DFT results

| Compound | Symmetry | Case | Functional | Remark | Surface energy γ [J m-2] |
|---|---|---|---|---|---|
| spinel magnesium cobaltite (2 1 1) surface | - | spin polarization neglected | r2SCAN+U | may be polar | 2.5 |
| Cu8Ge | I4/mmm | (110) surface | r2SCAN | - | 1.5 |
| Ta5B6 (0 8 1) surface | Cmmm | - | r2SCAN | - | 3.2 |
| Dy2Cr2Fe12Al3 | R-3m | (12-32) surface | r2SCAN | - | 1.8 |
| ZrSnSe4 (10-14) surface | P-3m1 | - | r2SCAN | - | 0.3 |
| CsCl-type MnZn (1 0 0) surface | - | - | r2SCAN | - | 1.7 |
| TiW4 | C2/m | (310) surface | r2SCAN | - | 3.5 |
| Bi2OSe2 | P4/nmm | (001) surface | r2SCAN+rVV10 | - | 0.3 |
| ordered Hf0.5Zr1.5C (01-12) surface | R-3m | - | r2SCAN | - | 1.9 |
| RbC3O3 (rubidium rhodizonate) | C2/m | (1 1 1) facet | r2SCAN+rVV10 | - | 0.2 |
| NdPdBi2 (0 0 1) surface | P4/nmm | - | r2SCAN+rVV10 | - | 0.8 |
| LiCuZrTe3 (0 0 1) surface | Pnma | - | r2SCAN | - | 0.2 |
| Y2O2Se | I4/mmm | (105) surface | r2SCAN+rVV10 | - | 1.1 |
| Hg(CN)2 (1 0 3) surface | I-42d | - | r2SCAN+rVV10 | - | 0.2 |
| MnP-type PtGe | Pnma | (101) surface | r2SCAN | - | 1.2 |
| ordered MgTe0.75Se0.25 (0 1 0) surface | Pmn21 | - | r2SCAN+rVV10 | - | 0.5 |